With r2SCAN, we obtain for cubic CaAg6O8 in Fm-3m a modulus of rigidity (G) of 23 GPa and a tensile modulus of 65 GPa.

Calculations on B2 TiTc with PBEsol yield a modulus of rigidity (G) of 81 GPa and a tensile modulus of 216 GPa.

Calculations on K2NiF4-type Ba2ZrO4 with r2SCAN yield a modulus of rigidity (G) of 59 GPa and a tensile modulus of 152 GPa.

Calculations on monoclinic ordered Na0.4Li0.6FeO2 in P21/m with r2SCAN+U+rVV10 yield a modulus of rigidity (G) of 83 GPa and a tensile modulus of 206 GPa.

With r2SCAN, we obtain for Ba3ScPt2Zn2O3 in P4/mmm a modulus of rigidity (G) of 33 GPa and a tensile modulus of 86 GPa.

With r2SCAN, we obtain for tetragonal ZrMoSe in P4/nmm a modulus of rigidity (G) of 43 GPa and a tensile modulus of 105 GPa.

With PBEsol, we obtain for cubic NaCu4Sb in F-43m a modulus of rigidity (G) of 52 GPa and a tensile modulus of 133 GPa.

Calculations on Cs2CrO4 in Cmc21 with r2SCAN yield a modulus of rigidity (G) of 11 GPa and a tensile modulus of 29 GPa.

Calculations on monoclinic Sb2OSe2 in C2/m with r2SCAN+D4 yield a modulus of rigidity (G) of 19 GPa and a tensile modulus of 46 GPa.

With r2SCAN+rVV10, we obtain for tetragonal Na17CaMg18IrBi17 in P4mm a modulus of rigidity (G) of 16 GPa and a tensile modulus of 40 GPa.

Calculations on trigonal CsCu3O2 in P-3m1 with r2SCAN+rVV10 yield a modulus of rigidity (G) of 12 GPa and a tensile modulus of 31 GPa.

Calculations on orthorhombic W4CoSi2 in Cmmm with r2SCAN yield a modulus of rigidity (G) of 144 GPa and a tensile modulus of 372 GPa.

With r2SCAN, we obtain for orthorhombic Ac2HfSe5 in Pnma a modulus of rigidity (G) of 36 GPa and a tensile modulus of 91 GPa.

Calculations on LaRhO3 in Pnma with PBEsol yield a modulus of rigidity (G) of 60 GPa and a tensile modulus of 164 GPa.

With r2SCAN, we obtain for orthorhombic TcAlGe in Cmcm a modulus of rigidity (G) of 146 GPa and a tensile modulus of 347 GPa.

With r2SCAN, we obtain for hexagonal TiPd3 in P63/mmc a modulus of rigidity (G) of 65 GPa and a tensile modulus of 175 GPa.

With r2SCAN, we obtain for Mn2RuCu in P4/mmm a modulus of rigidity (G) of 67 GPa and a tensile modulus of 175 GPa.

Calculations on trigonal Na2IrN in P3112 with r2SCAN yield a modulus of rigidity (G) of 19 GPa and a tensile modulus of 50 GPa.

With r2SCAN, we obtain for orthorhombic SrLaInS4 in Pnma a modulus of rigidity (G) of 23 GPa and a tensile modulus of 62 GPa.

Calculations on orthorhombic ordered Rb0.25K0.25Li0.5MnAs in Pmma with r2SCAN yield a modulus of rigidity (G) of 23 GPa and a tensile modulus of 56 GPa.

Calculations on pre-perovskite PbTiO3 with r2SCAN yield a modulus of rigidity (G) of 42 GPa and a tensile modulus of 104 GPa. As measured, PbTiO3 (P4mm) has a Young's modulus of 81 GPa (298 K).

With r2SCAN, we obtain for NaPt8 in P-3m1 a modulus of rigidity (G) of 74 GPa and a tensile modulus of 200 GPa.

Calculations on MgSc2O4 in Fd-3m with PBEsol yield a modulus of rigidity (G) of 76 GPa and a tensile modulus of 195 GPa.

With r2SCAN, we obtain for Ca2Ge in Pnma a modulus of rigidity (G) of 24 GPa and a tensile modulus of 59 GPa.